First-principles data

- HgAg<sub>2</sub>SiTeS<sub>3</sub> (Cm): r2SCAN+rVV10 bulk modulus B 51 GPa
- Co<sub>3</sub>Mn<sub>4</sub> (R-3): r²SCAN bulk modulus B 170 GPa
- Ti<sub>2</sub>Tl<sub>2</sub>O<sub>5</sub> (C2/m): r2SCAN+rVV10 bulk modulus B 77 GPa
- ludwigite-type Ni<sub>2</sub>FeO<sub>5</sub>B: r2SCAN+U bulk modulus B 191 GPa
- ScNi6Ge4 (R-3m): r²SCAN bulk modulus B 163 GPa
- RbNb4HO5 (P4/mmm): r²SCAN bulk modulus B 148 GPa
- SnNa<sub>4</sub>O<sub>3</sub> (Cc): r²SCAN bulk modulus B 39 GPa
- inverse spinel nickel ferrite (P4<sub>1</sub>22): r2SCAN+U bulk modulus B 198 GPa [experiment: NiFe2O4 (spinel, Fd-3m): bulk modulus 182.3 GPa]
- Pt<sub>3</sub>Li<sub>2</sub>Ge (R-3m): r²SCAN bulk modulus B 135 GPa
- Ti<sub>2</sub>Mn<sub>3</sub>Li<sub>3</sub>O<sub>10</sub> (P-1): r2SCAN+U bulk modulus B 109 GPa
- V<sub>2</sub>CoSe<sub>4</sub> (C2/m): r²SCAN bulk modulus B 71 GPa
- Cd<sub>2</sub>HgSe<sub>3</sub> (Cc): r2SCAN+rVV10 bulk modulus B 54 GPa